r2SCAN+rVV10 gives Cs4IrO4 (C2/m, monoclinic) a volumetric mass density of 6.07 g/cc, an energy above the convex hull of competing phases of -74 meV atom⁻¹ and an E_coh of 3.84 eV atom⁻¹.
r2SCAN+rVV10 predicts that Bi7TiSb24Se48 (Cm, monoclinic) has a volumetric mass density of 6.03 g/cc, an energy above the convex hull of competing phases of 39 meV atom⁻¹ and an E_coh of 3.06 eV atom⁻¹.
r2SCAN+rVV10 gives BaCaTe4 (I422, tetragonal) a volumetric mass density of 5.42 g/cc, an energy above the convex hull of competing phases of 77 meV atom⁻¹ and an E_coh of 3.70 eV atom⁻¹.
r2SCAN+rVV10 gives BiSc3Te2 (Cmcm, orthorhombic) a volumetric mass density of 6.36 g/cc, an energy above the convex hull of competing phases of -5 meV atom⁻¹, an E_coh of 4.58 eV atom⁻¹ and a Fermi-level density of states of 0.51 per eV per atom.